{"formula": "Rb2NbO3F", "sg": "I4mm, no. 107", "xc": "r2SCAN", "hole conductivity effective mass (directional harmonic mean) [m0]": 1.659}
{"formula": "CO2-I", "xc": "r2SCAN+D4", "remark": "doubtful", "hole conductivity effective mass (directional harmonic mean) [m0]": 4.197}
{"formula": "BeCuGaSe3", "sg": "Cc, no. 9", "case": "+1% (001) biaxial strain, out-of-plane dimension fixed", "xc": "GLLB-SC", "hole conductivity effective mass (directional harmonic mean) [m0]": 0.403}
{"formula": "WMoO6", "sg": "R3m", "case": "-1.5% biaxial strain in the (0001) plane", "xc": "mTASK", "hole conductivity effective mass (directional harmonic mean) [m0]": 1.594}
{"formula": "ordered In0.5Ga0.5P", "sg": "P3m1, no. 156", "case": "(0001) plane strained biaxially by +0.75%", "xc": "AM05", "hole conductivity effective mass (directional harmonic mean) [m0]": 0.184}
{"formula": "Sn2TiO4", "sg": "P42/mbc, no. 135", "case": "-3% [110] uniaxial strain", "xc": "r2SCAN", "hole conductivity effective mass (directional harmonic mean) [m0]": 0.850, "E(ε) − E(0) [meV atom⁻¹]": 5.674, "uniaxial stress (tension positive) [GPa]": -3.739}
{"formula": "BeCd6Se7", "sg": "R3", "xc": "PBEsol", "hole conductivity effective mass (directional harmonic mean) [m0]": 0.197, "shear modulus (VRH average) [GPa]": 18.68, "polycrystalline Young's modulus (Hill) [GPa]": 50.39, "elastic constant C11 [GPa]": 84.87, "elastic constant C12 [GPa]": 42.62}
{"formula": "C4Br2F6Te", "sg": "C2/c, no. 15", "xc": "r2SCAN+D3(BJ)", "hole conductivity effective mass (directional harmonic mean) [m0]": 2.385}